r²SCAN+SOC predicts that N_P (q = 0) (site 1 of 2) in Ga₇N₂P₂As₃ (P1) (28-atom simulation cell, with respect to the elemental phases) (remark: doubtful: it includes the strain energy of another functional's geometry) has an E_form of 0.74 eV.
PET-OMat-S (machine-learned potential) predicts that the BaSr₂Zn₄ (100) surface (Immm) (4.4 Å thick film) has a surface formation energy of 0.42 J m⁻².
LDA predicts that As substituting for P in BaIr8P4 (P-1) (1 in 8) (remark: doubtful: it includes the strain energy of another functional's geometry) has a ΔE_sub of 1.34 eV.
PBEsol predicts that I substituting for Br (site 2 of 2) in Cs2TaSBr5 (I4mm) (1 in 20) has a ΔE_sub of 0.58 eV.
r2SCAN gives V_Ga (q = 0) (site 4 of 4) in Ga₂AlN₃ (Pm) (48-atom simulation cell, with respect to the elemental phases) an E_form of 7.42 eV.
PBEsol predicts that In_Mg in Mg₂TeO₅ (C2/c) (25% In doping) has a calculated largest Eg near the Fermi energy of 1.387 eV and a calculated HOMO-LUMO energy gap ΔEHL of 0.000 eV.
rev-vdW-DF2 gives the SrCa₂In₂Ge (010) surface (Cmcm) (11.7 Å thick film) (remark: doubtful: it includes the strain energy of another functional's geometry) a surface formation energy of 0.51 J m⁻².
r2SCAN predicts that the TiTaO₄ (001) surface (P2/c) (7.5 Å thick film) has a magnetization M of 0.17 μ_B/atom.
SOGGA predicts that Cu_Ni (site 2 of 4) in Co₃PdNi₄ (R3m) (25% Cu doping) has a density of electronic states g(E) within roughly 0.4 eV on either side of the Fermi level of 1.131 states/eV per atom, a spin polarisation in the vicinity of the Fermi level of -61.52 %, a net spin magnetic moment per cell of 7.051 μ_B and a largest local spin magnetic moment μ_spin of 1.778 μ_B.
PBEsol gives V_Si (q = 0) (next to 2 Si and 2 Sn) in ordered Sn₀.₃₇₅Si₀.₆₂₅ (P4̄m2) (32-atom supercell, Sn-rich conditions) an E_form of 2.25 eV.
HSE12s gives the Ca₂SnO₄ (100) surface (Pbam) (14.3 Å thick film) an E_vac − E_VBM of 6.82 eV.
PET-OMat-S (machine-learned potential) predicts that PbGe3STe2Se (Cm) (remark: doubtful: the cell and its end members may not have kept one structure) has an energy relative to the composition-weighted average of PbGe₃SSe₃ and PbGe₃STe₃ in their Cm forms of 3.494 meV atom⁻¹.
rVV10 predicts that a sheet of Hf₂VTe₆ (C2/m) (2-layer slab) has an energy of cleavage of 0.41 J m⁻².
HSE06 predicts that C15b HfNi₅ has a magnetization M of 0.34 μ_B/atom.
rev-vdW-DF2 predicts that Sc₃PdGa₂ (P4/mmm) has a calculated band gap Eg of 0.00 eV.
PET-OMat-S (machine-learned potential) gives Bi_Se (site 1 of 3) in Ag₃PSe₄ (Pmn2₁) (on 1 of 16 sublattice sites) a ΔE_sub of 1.11 eV.